We ran PBEsol on rescaled r2SCAN geometries (VASP) on substitutional B on the Al site at the (111) intrinsic stacking fault in aluminum phosphide (AlP) (space group #216) (charge state 0, relative to its bulk site) (remark: not checked against measurements) and found that its site energy at 0.4 Å from the fault center toward the cation face (hexagonal stacking) is 0.022 eV, its site energy E_site in hexagonal (ABA) stacking at a distance of 2.8 Å from the central plane of the fault in the anion-face direction is 0.047 eV and its relative energy of the site with local cubic stacking 3.6 Å from the fault midplane on the cation-face side is -0.016 eV.
When scandium on a gallium site at an antiphase domain boundary lying on (110) in gallium phosphide (GaP) (space group #216) (laterally shifted from the ideal geometry, q = 0, referenced to the corresponding bulk site) is calculated with PBEsol on rescaled r2SCAN geometries (VASP) (remark: not checked against measurements; the reference site may not be converged), the E_site at d = 0.9 Å from the fault center (neighbors: 3 P, 1 Ga) is 0.719 eV and the segregation energy at a site with 4 phosphorus neighbours, 2.9 Å from the fault centre is -0.166 eV.